Calculated properties

AlHg2CuS4 in I-4, no. 82; HSE06 with spin-orbit coupling where it matters, at 300 K; density of states effective mass for electrons mde with the HSE06 hybrid functional: 0.16 mₑ
Li4Te in R-3m; r2SCAN+rVV10; V/N: 19.9 Å³/atom
Zn2Be3Si5N10 in Pc; HSE06 hybrid DFT; computed direct band gap: 6.53 eV
MgCu2SiSe2S2 in C2, no. 5; HISS; band gap calculated with HISS: 3.05 eV; offset of the lowest direct gap above the band gap calculated with HISS: 0.00 eV
Cs3Ge in P1, wavelength: 555, thickness: 200; r2SCAN, for the best-conducting or the mean polarisation; lowest plasmon excitation energy (polarization-averaged or polarized along the best-conducting direction): 1.47 eV
Ti4AlN3 in P6_3/mmc, no. 194; DFT (PBEsol); net magnetization: 0.00 Bohr magnetons per atom
La2GaAlO6 in R-3, temperature: 300; r2SCAN meta-GGA; r2SCAN Boltzmann-transport lattice thermal conductivity κl along the best-conducting direction at 300 K: 5.62 W/mK; average lattice thermal conductivity κL at 300 K without isotope scattering (Boltzmann transport equation, r2SCAN): 4.84 W/mK; relative weight of four-phonon processes in the scattering of heat-conducting phonons at 300 K (r2SCAN Boltzmann transport): 13.0 %; phonon MFP at 50% of cumulative κL at 300 K from the Boltzmann transport equation with r2SCAN: 5.6 nm; a-axis lattice thermal conductivity at 300 K (r2SCAN, phonon BTE): 4.44 W/mK; b-axis lattice thermal conductivity at 300 K from the Boltzmann transport equation with r2SCAN: 4.44 W/mK
Na6Tb8O18 in P2_1/c, no. 14; r2SCAN0; V/N: 13.7 Å³/atom
V6SiC3 in P2_1/m, no. 11; r2SCAN meta-GGA; compression modulus: 244 GPa
dimanganese silicate in Fd-3m, no. 227, temperature: 300; r2SCAN+U (remark: without scattering by spins); phonon thermal conductivity κph in the direction where it is highest, from the Boltzmann equation with r2SCAN+U at 300 K: 7.68 W/mK; r2SCAN+U BTE mean phonon thermal conductivity at 300 K neglecting phonon-isotope scattering: 7.69 W/mK; r2SCAN+U phonon thermal conductivity in the a direction at 300 K from Boltzmann transport theory: 7.68 W/mK; lattice contribution to the thermal conductivity along b at 300 K (Peierls–Boltzmann equation, r2SCAN with a Hubbard U correction): 7.68 W/mK; κph ∥ c (300 K, BTE, r2SCAN with Hubbard U): 7.68 W/mK
AlSi4C4N in Pmn21; Boltzmann equation in r2SCAN+rVV10; mean relative phonon linewidth at 300 K (BTE, r2SCAN): 0.14 %; average lattice thermal conductivity at 300 K from the Boltzmann transport equation with r2SCAN: 285.71 W/mK; direction-averaged lattice thermal conductivity κL for 20 nm grains at 300 K from dispersion-corrected r2SCAN: 30.29 W/mK
GaInAg2Te4 in I-4, no. 82, temperature: 900, bands: hse06, carriers: electrons, doping: 19; r2SCAN's bands fitted to HSE06's (with spin-orbit coupling); HSE06+SOC band gap of the bands used: 0.93 eV
AlLi2BTe4 in Pc, no. 7; B3LYP (remark: with spin-orbit coupling); energy above the convex hull of competing phases: 113 meV/atom
CdScInO4 in Pnma; r2SCAN meta-GGA; V/N: 12.1 Å³/atom
Nb3V2O6 in R3; r2SCAN+U; crystallographic density Dx: 6.13 g/cc; energy above the convex hull of competing phases: 19 meV/atom
CaZr3N4 in Pm-3m; r2SCAN meta-GGA; formation energy: -1.80 eV per atom